Calculated properties

r2SCAN+rVV10 run on vanadium ditelluride (P-3m1) finished: density = 6.57 g/cm³, formation energy with respect to competing phases = 105 meV atom⁻¹, cohesive energy = 3.73 eV atom⁻¹, DOS at the Fermi level = 0.57 per eV per atom